Simulation summary

B2GP-PLYP-D3(BJ)//ωB97X-D3(BJ) gives the removal of NiPr₂ from gaseous TaCl₄(NiPr₂) to leave TaCl₄ (remark: not checked against measurements) a bond dissociation energy at 0 K of 3.58 eV.
B2GP-PLYP-D3(BJ)//ωB97X-D3(BJ) predicts that the gas-phase dissociation MgCp(CF3) → MgCp + CF3 (remark: not checked against measurements) has a bond dissociation energy at 0 K of 2.92 eV.
CCSD(T)//ωB97X-D3(BJ) gives the gas-phase bond fission of HfCl₄(PH₃) yielding HfCl₃(PH₃) + Cl (remark: not checked against measurements) a bond dissociation energy at 0 K of 5.09 eV.
PBE0-D3(BJ)//ωB97X-D3(BJ) gives the gas-phase dissociation TeMe(OSiMe3) → TeMe + OSiMe3 (remark: not checked against measurements) a bond dissociation energy at 0 K of 2.65 eV.